Computed values

According to r2SCAN on PBEsol geometries, interstitial fluorine at the basal-plane ⟨a⟩-type edge dislocation in Ru (P6_3/mmc, No. 194) (slip vector 1/3⟨11-20⟩, slip plane (0001), line sense along ⟨1-100⟩, linear defect density 1 per 9.3 Å) (remark: this method missed its lab check in other metals) has a binding energy to the dislocation (positive = attractive) of 4.11 eV.